When K₃NdP₂O₈ (P2₁/m, no. 11) is calculated with DFT (r2SCAN), the average QTAIM atomic volume of K is 18.1 Å3, the average QTAIM atomic volume of Nd is 16.2 Å3, the average QTAIM atomic volume of P is 2.8 Å3 and the average QTAIM atomic volume of O is 15.6 Å3.
When V2CTe2 (P-3m1) is calculated with r2SCAN+rVV10, the wavelength of the reflectance dip is 520 nm and the dip reflectivity R_dip is 38 %.
When La8AsP3Te4 (R-3m) is calculated with r2SCAN+rVV10, the E_f is -1.91 eV/atom.
When Bi₈La₁₀O₂₇ (P1, no. 1) is calculated with hybrid DFT (HSE06), the calculated band gap is 2.22 eV.
When KTaCl₆ (potassium hexachlorotantalate(V)) (C2/c, no. 15) is calculated with DFT (r2SCAN), the r²SCAN energy gap without spin-orbit interaction is 3.04 eV.
We ran DFT (r2SCAN) on K₄Mo₃O₇(O₂)₄·2H₂O (P1̄, no. 2) and found that its average QTAIM atomic volume of K is 19.7 Å3, its average QTAIM atomic volume of Mo is 9.5 Å3, its average QTAIM atomic volume of O is 15.9 Å3 and its average QTAIM atomic volume of H is 1.9 Å3.
When SnMnCu₂Se₃S (Cm, no. 8) is calculated with r2SCAN shifted to the HSE06 gap, the long-wavelength index of refraction is 3.02, the electronic dielectric constant is 9.15, the refractive index at 589 nm is 3.19, the birefringence Δn at long wavelengths is 0.174, the optical anisotropy Δn (589 nm) is 0.456 and the direct absorption edge (α = 1 μm⁻¹) is 1.00 eV.
When Sc20Si12C (P2/m) is calculated with DFT (r2SCAN), the zz component of the C electric-field-gradient tensor in its principal axis system is 0.05 ×10²¹ V/m² and the electric field gradient asymmetry η at the carbon nucleus is 0.66.
We ran DFT (r2SCAN) on IrFe₅Ti₆ (Cmmm, no. 65) and found that its cell volume per atom is 13.4 Å3/atom.
When BaMn₃P₄O₁₄ (P2₁/c, no. 14) is calculated with r2SCAN+U shifted to the HSE06 gap, the refractive index along the b axis at 589 nm is 1.68, the refractive index at 589 nm in a direction 36° from the a axis is 1.68 and the refractive index (589 nm, 14° from c) is 1.69.
When ordered Cu₇In₀.₅Ga₀.₅ (P4/mmm, no. 123) is calculated with DFT (r2SCAN), the bandwidth of hyperbolic dispersion is 0.00 eV and the mean interband ε″ (800–2500 nm) is 22.
When Os₂MgSr₃O₉ (P3̄m1, no. 164) is calculated with DFT (r2SCAN), the effective mass of conduction electrons within the a–b plane is 2.1 mₑ and the me* along c is 2.7 mₑ.